Simulation summary

Crystal  Symmetry  Functional  Result
rhombohedral AgSbF6  R-3, No. 148  HSE06  computed minimum direct band gap 3.74 eV
hexagonal CoHf6Sb2  P-62m, No. 189  r2SCAN  incompressibility 134 GPa